Calculated properties

Within HISS, W substituting for Ga near the a-SiO2/a-InGaZnO4 interface (0.3 Å deep in a-InGaZnO4, measured from interface 1) (remark: one site in one model; shallow levels aren't counted) is found to have an equilibrium charge state for E_F = E_VBM of a-InGaZnO4 of 3 e and a thermodynamically stable charge state for E_F at the a-InGaZnO4 CBM of 1 e.

polar orthorhombic (Pca21) ZrO2 with uncompensated vacancies on 1.56% of the O sites (clamped to the polar phase's (111) plane at 0% biaxial strain, in its own lowest orientation, Zr32O63 cell) was studied in PBEsol (remark: not checked against measurements), where its shortest pseudocubic lattice parameter equals 5.052 Å, its middle pseudocubic lattice parameter equals 5.062 Å and its longest pseudocubic axis equals 5.252 Å.

A Ga atom (bonded to 4 O; 2.91 Å from the defect) at an O vacancy holding two H (charge +2; as one H on metal and a hydroxyl; the missing O was bonded to 2 In and 1 Ga; nearest metals Ga at 1.9 Å, In at 2.3 Å, In at 2.4 Å, In at 3.4 Å and Ga at 3.5 Å) in amorphous In-Ga-O with In:Ga = 1:2 was studied in r2SCAN (remark: such values missed their lab check; a learned potential made the glass; includes a lasting rearrangement of the glass), where its NQCC C_Q for Ga-71 equals 8.1 MHz and its electric-field-gradient (EFG) asymmetry η equals 0.74.

gas-phase abstraction from Al(CH3)2Cl by atomic fluorine to form Al(CH2)(CH3)Cl and HF was studied in transition-state theory with Eckart tunneling on PW6B95-D3(BJ)//ωB97X-D3(BJ) (remark: in ωB97M-V at 300 °C it's limited by collisions, so only an upper bound; overstated, as the saddle lies below the reactants; the pair may be trapped as a complex), where its log10 of the high-pressure-limit rate constant (cm³ molecule⁻¹ s⁻¹) at 100 °C equals -9.3, its log10 of the high-pressure-limit rate constant (cm³ molecule⁻¹ s⁻¹) at 200 °C equals -9.2, its log10 of the high-pressure-limit rate constant (cm³ molecule⁻¹ s⁻¹) at 300 °C equals -9.2 and its log10 of the high-pressure-limit rate constant (cm³ molecule⁻¹ s⁻¹) at 400 °C equals -9.1.

An In atom (bonded to 6 O at 2.10 to 2.36 Å) in amorphous In-Ga-O with In:Ga = 3:1 (defect-free, melt-quenched sample 7) was studied in LAK on r²SCAN geometries (remark: such values missed their lab check, which had only other elements; a learned potential made the glass), where its ¹¹⁵In nuclear quadrupole coupling constant (C_Q) equals -242 MHz.

The reaction Y-O + NH3 → Y-NH2 + H-O of one molecule with one Y-O bond in a-Y2O3 (site picked for a low product: 2.33 Å bond, attacked Y coordinated by 7 O, leaving O coordinated by 4 Y at 103°, 132°, 139° to the bond) was studied in PBE0-D3(BJ) on r²SCAN+rVV10 geometries (remark: the same calculation in r2SCAN+rVV10 missed its lab check on reaction energies; a learned potential made the glass; other bonds change too; the search is unsure in glasses with a metal; includes a lasting rearrangement of the glass), where its energy of the product minus that of the free molecule plus the empty glass equals -0.91 eV.

A Zn atom (bonded to 3 O; to 4 O without the defect; 2.47 Å from the defect) at an O vacancy (charge +2; the missing O was bonded to 1 In and 3 Zn; nearest metals Zn at 1.8 Å, In at 2.5 Å, Zn at 2.5 Å, Zn at 2.6 Å and In at 3.3 Å) in amorphous In-Zn-O with In:Zn = 1:2 was studied in LAK on r²SCAN geometries (remark: such values missed their lab check; a learned potential made the glass; includes a lasting rearrangement of the glass), where its zinc-67 quadrupolar coupling C_Q equals 52.3 MHz.

Within G0W0@ωB97X-D3(BJ)//ωB97X-D3(BJ), gaseous Zn(iPr)2 (name: diisopropylzinc) (remark: not checked against measurements) is found to have a binding energy of the occupied level numbered 8 from the HOMO, degenerate sets counted once of 14.8 eV, a binding energy of the occupied level numbered 9 from the HOMO, degenerate sets counted once of 15.0 eV, a binding energy of the occupied level numbered 10 from the HOMO, degenerate sets counted once of 16.2 eV, a binding energy of the occupied level numbered 11 from the HOMO, degenerate sets counted once of 16.5 eV, a binding energy of the occupied level numbered 12 from the HOMO, degenerate sets counted once of 18.6 eV and a binding energy of the occupied level numbered 13 from the HOMO, degenerate sets counted once of 18.9 eV.

Within PBEsol on HSE06 geometries, Ca on Zr's site next to N on O's site in monoclinic ZrO2 (space group P21/c) (charge +2, spin 1/2, on the O site with 3 Zr at a mean 2.09 Å, about C1 symmetry, nucleus: Zr with 7 O at 2.03 to 2.27 Å and 1 N at 2.58 Å, 2.58 Å from the atom with the most spin) (remark: the isotropic part lacks core polarization) is found to have a b(⁹¹Zr) (axial hf coupling, A∥ = a + 2b) of -1.45 MHz.

A Sn atom occupying a Se lattice site (SnSe) in triclinic Ge4Se3S (space group P-1) (ordered-alloy cell, site 2i, Ge coordination number 3, mean interatomic distance to these Ge atoms 2.57 Å) was studied in r²SCAN+rVV10, where its nearest-neighbor Sn-Ge distance (charge state -1) equals 2.68 Å, its Sn displacement from the ideal lattice site, charge state -1 equals 0.14 Å, its nearest-neighbor Sn-Ge distance (charge state -2) equals 2.68 Å and its Sn displacement from the ideal lattice site, charge state -2 equals 0.11 Å.

the aqueous cleavage of the Si-O bond of Si(OH)3-OSO2OH (a cluster model of SiO2 in sulfuric acid) by OH⁻ with N(CH3)4⁺ (associative reaction path, 1 M etchant as a preformed complex, 3 added explicit waters) was studied in ωB97M-V/C-PCM//B3LYP-D4 (remark: this method missed its lab check; rough, as its top isn't a saddle), where its Gibbs free energy barrier at 25 °C (largest rise from the reactants or any preceding minimum) equals 58.9 kJ/mol and its log10(k_Eyring/s⁻¹) per bond at 25 °C with 1 mol/L pre-associated etchant equals 2.5.

Within PBE0-D3(BJ)//ωB97X-D3(BJ), the product complex of the gas-phase oxygen transfer IrCl3 + N2O → IrOCl3 + N2 (spin triplet) (remark: not checked against measurements; strong spin-orbit coupling is left out) is found to have a H_rel (298 K, separated reactants as zero) of -108.7 kJ/mol.

The recoil ejection of SiHCl2 from the surface of Si(111), with one H on each top Si atom, then modified (added HCl: 5.2 per nm²) (kick along the outward normal to the group SiHCl2 as a whole, which has 1 Si-Si bond to the surface and whose Si lies 2.82 Å below the highest atom, 1.15 nm² cell at 0 K, one trajectory after a recoil of 4.954 eV) was studied in r²SCAN molecular dynamics, where its SiHCl2 kinetic energy perpendicular to the surface at 346.19 fs equals 0.08 eV and its SiHCl2 kinetic energy perpendicular to the surface at 477.92 fs equals 0.07 eV.

Within PBE0-D3(BJ)//ωB97X-D3(BJ), the homogeneous gas reaction in which ScBr3 and SiH2I2 swap ligands to yield ScBr2I and SiH2BrI (remark: not checked against measurements) is found to have an enthalpy barrier at 298 K with respect to the free reactants on the singlet potential energy surface of 3.3 kJ/mol.

Within ωB97M-V//ωB97X-D3(BJ), the gas-phase protolysis Zn(C2H5)(NH2) + NH3 → Zn(NH2)2 + C2H6 is found to have an enthalpy of reaction at 298 K of -41.0 kJ/mol, a Gibbs free energy change for the reaction at 100 °C and 1 bar of -36.7 kJ/mol, a Gibbs free energy change for the reaction at 200 °C and 1 bar of -36.1 kJ/mol, a Gibbs free energy change for the reaction at 300 °C and 1 bar of -35.6 kJ/mol and a Gibbs free energy change for the reaction at 400 °C and 1 bar of -35.2 kJ/mol.

the reaction Ni(tmeda)Cl2* → Ni(CH3N(CH3)CH2CHN(CH3)CH3)Cl2* + H* on Al/Ni-terminated NiAl(110) precovered with 7.3 CH3 per nm² (1.64 nm² cell, tmeda: tetramethylethylenediamine) was studied in harmonic transition-state theory on optB88-vdW//rev-vdW-DF2 (remark: the same calculation in rev-vdW-DF2 missed its lab check on clean surfaces' barriers; may be too fast, as any rise to the separated fragments isn't counted), where its log10(k_1/s⁻¹), forward step, T = 200 °C equals -15.9, its log10(k_1/s⁻¹), forward step, T = 300 °C equals -10.7, its log10(k_1/s⁻¹), forward step, T = 400 °C equals -7.1 and its log10 of the unblocked reaction probability per gas-surface encounter at 300 °C (no blocking by the layer) equals -16.8.

One NH3 molecule in silicon-rich a-SiN:H ([H] = 13 at.%, cell composition Si52N56H16) (one amorphous cell, at the diffusion path's bottleneck, nearest atom 1.72 Å from its center in the gas-free matrix, minimum penetrant–matrix distance N–Si 1.77 Å) was studied in r²SCAN+rVV10 (remark: not checked against measurements; the glass is a bond-switching model; bonds of the glass change; for the intact gas, which may also react with the glass; the gas reacts beyond the saddle; a lower path may be missing), where its permeation energy barrier ΔE_perm (top of the easiest pathway through the glass, with the free gas as zero) equals 3.32 eV, its overall diffusion barrier along the optimal minimum-energy path (MEP) through the glass, referenced to the lowest-energy site equals 1.53 eV and its ZPE correction to the permeation barrier equals 0.18 eV.

Within PBEsol at r²SCAN's lattice, N on O's site next to Si on Hf's site in HfO2 (space group Pca21) (charge +1, at a 3-fold site of O, C1 symmetry) is found to have a mean separation of the defect's silicon atom from 3 neighbouring oxygen atoms of 1.693 Å and a bond length r(N–O) in the defect centre of 1.523 Å.

Within HSE06 ΔSCF on r²SCAN+rVV10 geometries, a surface Zn atom (bonded to 2 F and 2 O, and to F of the adsorbate; 1.3 Å below the adsorbate-free surface's top heavy atom) beside reacted XeF2 (split into FXe (on O) and F (on Zn)) on wurtzite ZnO(10-10) fluorinated to 11.9 F/nm² (adsorbate coverage of 0.75 per nm²) (remark: its lab check passed, but had no case like this; the surface is metastable, as it has a lower form; its calibration, in a metal, may not carry over; other products may be lower) is found to have a Zn 2p3/2 BE (vs. E_vac of the adsorbate-free surface, one-point calibration to experiment) of 1028.86 eV.

Y on Cu's site in amorphous Cu50Ta50 (mean over sites) was studied in r2SCAN (remark: not checked against measurements; a learned potential made the glass; only 1 site gave a value; sites were chosen for an easy hop of the host's atom), where its E_m into a neighbouring V_Cu equals 0.39 eV.

an O vacancy near the interface of SiO2 on relaxed Si0.25Ge0.75(001) (5.4 Å into the amorphous SiO2 from interface 1, at a site bonded to 2 Si) was studied in HSE06 (remark: one site in one model), where its net spin moment, q = 0 equals 0.00 μ_B and its d_min(Si–Si) across the vacancy, q = 0 equals 2.51 Å.

Within r2SCAN, AlAs (F-43m) with Si replacing 3.12% of the Al atoms (6.8×10²⁰ cm⁻³) (neutral dopants in a periodic supercell, undoped r2SCAN lattice parameters, without SOC) (remark: not checked against measurements) is found to have a Fermi energy referenced to the CBM (RBA, dopant-free host, same electron density) of 0.328 eV and a rigid-band density of states at the Fermi level of the undoped host at the same electron concentration of 3.6e+21 per eV per cm³.

Within HISS, H_i defect in amorphous In-Al-Zn oxide, cation ratio In:Al:Zn = 3:1:2 (154-atom model no. 4, E_F = E_CBM, chemical potential from ½H2) (remark: a learned potential made the glass; not checked against measurements) is found to have a minimum formation energy among the sites for charge +1 of -0.84 eV and an E_form at the most stable site (q = -1, hydride only for q = -1) of 0.52 eV.

Within DD-PBE0 on HSE06 geometries, a S–vacancy defect pair (SP–VGa) in zinc-blende gallium phosphide (charge -1, spin 1/2, about Cs symmetry, nucleus: S with 3 Ga at 2.34 to 2.35 Å, part of the defect, 3.77 Å from the atom with the most spin) is found to have a ³³S NQCC of 18.3 MHz and a ∫(ρ↑ − ρ↓) dV over the atom's Voronoi cell of 0.005 electrons.